| crystal | symmetry | system | functional | IP [eV] | measured |
|---|---|---|---|---|---|
| Cd2PCl | R3m | (11-20) surface, 8.6 Å film | LDA | 5.59 | - |
| B3 AlSb | - | (110) surface plane, thickness t = 10.8 Å | r²SCAN | 5.07 | ionisation energy = 5.15 eV (single crystal, (110) face, photoelectric threshold) |
| hexagonal diamond Si | P63/mmc | (10-10) surface, 6.7 Å film, hydrogen-capped | PBEsol | 4.67 | - |
| 2H-AlP | - | (10-10) surface plane, thickness t = 13.5 Å | PBE | 5.69 | - |